harmonic transition-state theory on rev-vdW-DF2 predicts that the elementary step TaCl5* + AlH2* → TaCl4* + AlH2Cl* on Al-terminated Al3Ta(110) (remark: this method missed its lab check on barriers; the program warned about an electronic state) has a log10 of the reverse rate coefficient in s⁻¹ per surface site at 300 °C, for unit coverages of the reacting species of -1.2.

harmonic transition-state theory on r2SCAN+rVV10//rev-vdW-DF2 predicts that the reaction Si2H6* → SiH3SiH2* + H* on Si-terminated ZrSi2(021) (axes c < a < b) (remark: the same calculation in rev-vdW-DF2 missed its lab check on barriers) has a log10 of the reverse rate coefficient in s⁻¹ per surface site at 300 °C, for unit coverages of the reacting species of -0.7 and a log10 of the reactive sticking probability at 300 °C of -0.2.

harmonic transition-state theory on optB88-vdW//rev-vdW-DF2 gives the reaction MoOI2* → MoOI* + I* on Mo(321) (remark: the same calculation in rev-vdW-DF2 missed its lab check on barriers) a log10 of the reverse rate coefficient in s⁻¹ per surface site at 300 °C, for unit coverages of the reacting species of 9.1.

harmonic transition-state theory on RPBE//rev-vdW-DF2 predicts that the reaction ring-C6* → chain-C6* on Si-terminated tetragonal MoSi2(112) (chain-C6: a chain of bare carbon atoms, ring-C6: a ring of bare carbon atoms) (remark: the surface itself rearranges) has a common logarithm of the rate constant of the back reaction in s⁻¹ at 300 °C of -11.4.

harmonic transition-state theory on RPBE//rev-vdW-DF2 predicts that the reaction Si2* → 2 Si* on Rh(211) (remark: the barrier may be too low, as DFT didn't follow the whole path) has a log10 of the reverse rate coefficient in s⁻¹ per surface site at 300 °C, for unit coverages of the reacting species of 5.8.

harmonic transition-state theory on r2SCAN+rVV10//rev-vdW-DF2 gives the reaction SiClI2* → SiI2* + Cl* on Si-terminated NbSi2(10-12) (remark: the same calculation in rev-vdW-DF2 missed its lab check on barriers; the surface itself rearranges) a log10 of the reverse rate coefficient in s⁻¹ per surface site at 300 °C, for unit coverages of the reacting species of 3.5.

harmonic transition-state theory on optB88-vdW//rev-vdW-DF2 gives the transfer of one oxygen atom from O3* to the surface, leaving O2*, on Ru(0001) initially covered with 1.9 Cp rings/nm² (supercell area of 1.59 nm²) (remark: the same calculation in rev-vdW-DF2 missed its lab check on clean surfaces' barriers; an adsorbed state may be short-lived; no saddle, as the path falls straight to the products; may be too fast, as any rise to the separated fragments isn't counted; a reactant or product has no intact minimum) a log10 of the reverse rate coefficient in s⁻¹ per surface site at 300 °C, for unit coverages of the reacting species of -12.6.

harmonic transition-state theory on RPBE//rev-vdW-DF2 gives the reaction Cl2* → 2 Cl* on Si-terminated CoSi2(111) (remark: no saddle, as the path falls straight to the products; a reactant or product has no intact minimum) a log10 of the reverse rate coefficient in s⁻¹ per surface site at 300 °C, for unit coverages of the reacting species of -12.8.

harmonic transition-state theory on RPBE//rev-vdW-DF2 gives W(C2H5)F5* → W(C2H4)F5* + H* on W(110) (remark: a bond is so stretched that an adsorbate may be little more than its pieces; only an estimate, as no saddle converged; a reactant or product has no intact minimum) a log10 of the reverse rate coefficient in s⁻¹ per surface site at 300 °C, for unit coverages of the reacting species of 2.0.

harmonic transition-state theory on r2SCAN+rVV10//rev-vdW-DF2 gives the reaction Cu(CH3N(CH3)CH2CH(CH2)O)* → Cu* + CH3N(CH3)CH2CH(CH2)O* on Al-terminated θ-CuAl2(001) (remark: the same calculation in rev-vdW-DF2 missed its lab check on barriers; the surface itself rearranges) a log10 of the reverse rate coefficient in s⁻¹ per surface site at 300 °C, for unit coverages of the reacting species of 6.9.

harmonic transition-state theory on RPBE//rev-vdW-DF2 gives Al(C2H5)2I* → Al(C2H5)2* + I* on Al/Sc-terminated Al3Sc(111) (remark: no saddle, as the path falls straight to the products) a log10 of the reverse rate coefficient in s⁻¹ per surface site at 300 °C, for unit coverages of the reacting species of 10.3 and a log10 of the reactive sticking probability at 300 °C of -0.6.

harmonic transition-state theory on RPBE//rev-vdW-DF2 predicts that CH3CH2CH2CH3* → CH3CH2CH2CH2* + H* on Al/Rh-terminated RhAl(110) has a log10 of the reverse rate coefficient in s⁻¹ per surface site at 300 °C, for unit coverages of the reacting species of 8.7 and a log10 of the reactive sticking probability at 300 °C of -14.0.

harmonic transition-state theory on optB88-vdW//rev-vdW-DF2 predicts that the reaction Mo(NH3)(CO)3* → Mo(NH3)(CO)2* + CO* on Mo/N-terminated β-Mo2N(001) (remark: the same calculation in rev-vdW-DF2 missed its lab check on barriers; the surface itself rearranges; only an estimate, as no saddle converged) has a log10 of the reverse rate coefficient in s⁻¹ per surface site at 300 °C, for unit coverages of the reacting species of 6.1.

harmonic transition-state theory on optB88-vdW//rev-vdW-DF2 gives the reaction AlHI* → AlI* + H* on Al/Co-terminated CoAl(110) (remark: the same calculation in rev-vdW-DF2 missed its lab check on barriers) a log10 of the reverse rate coefficient in s⁻¹ per surface site at 300 °C, for unit coverages of the reacting species of 11.7.

harmonic transition-state theory on r2SCAN+rVV10//rev-vdW-DF2 predicts that Si3H8(ads) → SiH3SiH2SiH2(ads) + H(ads) on TiSi2(111) (C54 phase, Si termination, Cl precoverage 10.3 nm⁻²) (supercell area of 1.36 nm²) (remark: the same calculation in rev-vdW-DF2 missed its lab check on clean surfaces' barriers; the surface itself rearranges; the layer rearranges into a lower form than its reference; an adsorbed state may be short-lived; the layer has a lower arrangement that the search missed; counts from the reactant's rearranged layer; the top may be too high, as its layer is in a higher form than the reactant's; may include a further rebuilding of the surface) has a log10 of the reverse rate coefficient in s⁻¹ per surface site at 300 °C, for unit coverages of the reacting species of -3.9.

harmonic transition-state theory on rev-vdW-DF2 predicts that CHNH* decomposition to CH* + NH* on an Si-terminated PtSi(011) slab with axes labelled so that b < a < c (remark: this method missed its lab check on barriers; the surface itself rearranges) has a log10 of the reverse rate coefficient in s⁻¹ per surface site at 300 °C, for unit coverages of the reacting species of 2.5.

harmonic transition-state theory on optB88-vdW//rev-vdW-DF2 gives the reaction NO* → N* + O* on Sc/Si-terminated ScSi(010) (axes c < a < b) (remark: the same calculation in rev-vdW-DF2 missed its lab check on barriers; the program warned about an electronic state) a log10 of the reverse rate coefficient in s⁻¹ per surface site at 300 °C, for unit coverages of the reacting species of -7.7.

harmonic transition-state theory on r2SCAN+rVV10//rev-vdW-DF2 gives the elementary step MoI4* + SiCl3* → MoI3* + SiCl3I* on Si-terminated Mo3Si(110) (remark: the same calculation in rev-vdW-DF2 missed its lab check on barriers; an adsorbed state has a lower form, perhaps behind a barrier; a lower minimum than the products' lies just after the saddle) a log10 of the reverse rate coefficient in s⁻¹ per surface site at 300 °C, for unit coverages of the reacting species of 10.5.

harmonic transition-state theory on RPBE//rev-vdW-DF2 predicts that the SiF3CH3* → SiF2CH3* + F* step on the Si-terminated RhSi(011) slab (MnP prototype, axes b < a < c) has a log10 of the reverse rate coefficient in s⁻¹ per surface site at 300 °C, for unit coverages of the reacting species of 0.3 and a log10 of the reactive sticking probability at 300 °C of -14.6.

harmonic transition-state theory on RPBE//rev-vdW-DF2 gives acetylacetonate ligand transfer to the Al/Ir-terminated IrAl(110) surface (AlH(acac)* → AlH* + acac*) (acac: acetylacetonate) (remark: the saddle has no imaginary mode on a rigid slab; the surface itself rearranges; the barrier may be far too high, as the path may not begin at the reactant's lowest pose) a log10 of the reverse rate coefficient in s⁻¹ per surface site at 300 °C, for unit coverages of the reacting species of 6.0.

harmonic transition-state theory on RPBE//rev-vdW-DF2 gives the reaction Ti(N(CH3)2)2* → Ti(CH3NCH2)(N(CH3)2)* + H* on Al-terminated Al3Ti(110) (remark: the program warned about an electronic state; the barrier may be too low, as DFT didn't follow the whole path) a log10 of the reverse rate coefficient in s⁻¹ per surface site at 300 °C, for unit coverages of the reacting species of 11.1.

harmonic transition-state theory on rev-vdW-DF2 gives *CHCHCHCCH → *CHCCH + *C2H2 on the Si-terminated (10-12) facet of TaSi2 (remark: this method missed its lab check on barriers; the surface itself rearranges) a log10 of the reverse rate coefficient in s⁻¹ per surface site at 300 °C, for unit coverages of the reacting species of 1.6.

harmonic transition-state theory on r2SCAN+rVV10//rev-vdW-DF2 predicts that the reaction WOCl* → WCl* + O* on Si-terminated tetragonal WSi2(112) (remark: the same calculation in rev-vdW-DF2 missed its lab check on barriers; the surface itself rearranges; a much lower path may exist) has a log10 of the reverse rate coefficient in s⁻¹ per surface site at 300 °C, for unit coverages of the reacting species of 0.3.

harmonic transition-state theory on optB88-vdW//rev-vdW-DF2 predicts that CH3O* → CH3* + O* on Si/Ti-terminated Ti5Si3(0001) (remark: the same calculation in rev-vdW-DF2 missed its lab check on barriers; the program warned about an electronic state; an adsorbed atom has sunk below the surface) has a log10 of the reverse rate coefficient in s⁻¹ per surface site at 300 °C, for unit coverages of the reacting species of -18.3.

harmonic transition-state theory on optB88-vdW//rev-vdW-DF2 gives SiFI* dissociation to SiI* + F* on Si-terminated IrSi(011) (cell axes ordered b < a < c) (remark: the same calculation in rev-vdW-DF2 missed its lab check on barriers; an adsorbate has partly split) a log10 of the reverse rate coefficient in s⁻¹ per surface site at 300 °C, for unit coverages of the reacting species of 8.4.

harmonic transition-state theory on rev-vdW-DF2 gives the surface reaction SiH3SiH2SiH2* → SiH2SiH2* + SiH3* on the Si termination of TiSi(210) indexed with b < c < a (remark: this method missed its lab check on barriers) a log10 of the reverse rate coefficient in s⁻¹ per surface site at 300 °C, for unit coverages of the reacting species of 5.3.

harmonic transition-state theory on RPBE//rev-vdW-DF2 gives AlH(CH3)2Cl dissociation into AlH(CH3)Cl and CH3 on the Al-terminated (110) surface of γ-TiAl (remark: a lower path, on which other bonds change too, may exist; further bonds break past the saddle) a log10 of the reverse rate coefficient in s⁻¹ per surface site at 300 °C, for unit coverages of the reacting species of 6.3.

harmonic transition-state theory on r2SCAN+rVV10//rev-vdW-DF2 predicts that the reaction Ni(CH3CH(CH3)NCHCHNC(CH3)CH3)(iPr-dad)* → Ni(iPr-dad)* + CH3CH(CH3)NCHCHNC(CH3)CH3* on Ni/Si-terminated NiSi(111) (iPr-dad: 1,4-diisopropyl-1,4-diazabutadiene) (remark: the same calculation in rev-vdW-DF2 missed its lab check on barriers; the surface itself rearranges; close to its periodic image, so may depend on the cell's size; the barrier may be far too high, as the path may not begin at the reactant's lowest pose; no saddle was found on the path) has a log10 of the reverse rate coefficient in s⁻¹ per surface site at 300 °C, for unit coverages of the reacting species of -10.7.